First-principles data

According to PET-MAD-S 1.6 (machine-learned potential), PbGe₂Si₅ (space group #8) has a V/N of 23 Å³/atom. According to SG4, In₃N₂As (space group #119) has an average DOS within approximately ±0.2 eV of the Fermi level of 0.182 states/eV per atom. At the WC level, SrMgS₂ (space group #123) shows an orientationally averaged effective hole mass (harmonic average) of 0.430 m0. According to PET-OMAD-S (machine-learned potential), Ta₃In (space group #194) has a heat of formation of 0.1 eV/atom. According to vdW-DF-cx, Ta2VC (space group P63/mmc) has an average DOS within approximately ±0.2 eV of the Fermi level of 1.058 states/eV per atom. According to HSE06, ScAuPtZn (space group #216) has a lowest zone-centre optic mode frequency (negative when imaginary) of 66.37 cm⁻¹. According to HISS+SOC, In2Sb (space group P63/mmc) (remark: doubtful) has an average DOS within approximately ±0.2 eV of the Fermi level of 0.316 states/eV per atom. According to HSE06, LiRh₂Al (space group #225) has a lowest zone-centre optic mode frequency (negative when imaginary) of 194.9 cm⁻¹. At the optPBE-vdW level, CsKNb₂O₆ (space group #160) (remark: doubtful) shows an orientationally averaged effective hole mass (harmonic average) of 2.001 m0. According to RS-DDH, Cs₂NaAlBr₆ (space group #225) has a theoretical energy gap of 5.0 eV. According to r2SCAN, Sn3SiGe4 (space group Cm) has a lowest zone-centre optic mode frequency (negative when imaginary) of 38.81 cm⁻¹. At the r2SCAN level, W₂Nb₄C₅Si (space group #156) shows a ρph(300 K) in the ab plane of 53.38 μΩ·cm, a phonon contribution to the c-axis resistivity at 300 K of 3511 μΩ·cm, an e-ph coupling constant of 1.254 and an electron mean free path λ (300 K) of 2.364 nm. At the PBEsol level, OsGaAl (space group I4mm) shows a heat of formation of -0.4 eV/atom. According to LDA, CaZnBr2 (space group R-3m) (remark: doubtful: it relaxed to a cell whose proportions differ from the given one's by over 8%; without LO-TO splitting) has a highest-frequency Γ mode without LO–TO splitting of 248 cm⁻¹. At the HSE06 level, LaAgCdSb₂ (space group #156) (P = 4 GPa) shows a lattice parameter a of 4.604 Å, a c of 7.341 Å, a ρ of 7.427 g/cc, an average nearest-neighbor distance ⟨dNN⟩ of 2.875 Å, a shortest center-to-vertex distance in the Cd coordination polyhedron of 2.815 Å and a first-shell Cd bond distance (max.) of 2.835 Å. At the r2SCAN level, ScTiCo₂ (space group #65) (remark: doubtful: two programs disagree under PBEsol) shows an average DOS within approximately ±0.4 eV of the Fermi level of 0.395 states/eV per atom. At the AM05 level, LiTiPdGa (space group F-43m) shows a V/N of 14 Å³/atom. At the LDA level, SrMg₂InGe (space group #107) shows a heat of formation of -0.4 eV/atom. According to r2SCAN, WIr (space group #65) (at the lattice parameters of VIr) has an average DOS within approximately ±0.2 eV of the Fermi level of 0.687 states/eV per atom, a mean Fermi velocity ⟨vF⟩ of 4.285 10⁵ m/s, a Drude ħω_p (rms average over x, y and z) of 5.782 eV and a mean ρ0 × λ over crystal directions of 7.896 10⁻¹⁶ Ω m². At the r2SCAN level, FePtNi₁₀ (space group #12) shows a net magnetization of 0.9 μB per atom. At the DD-RSH-CAM level, Cs₂SnBrCl₃I₂ (space group #42) (under biaxial strain of +3% in the (100) plane, other dimensions fixed) shows a theoretical energy gap of 3.7 eV. According to HSE06, Y₃Cd₂Ag (space group #123) has a heat of formation of -0.4 eV/atom. According to GAM, TiWRhAl3 (space group Amm2) has a V/N of 15 Å³/atom. At the r2SCAN+SOC level, BaRh₃B₂ (space group #191) (under biaxial strain of +1% in the (0001) plane) shows a V/N of 14 Å³/atom.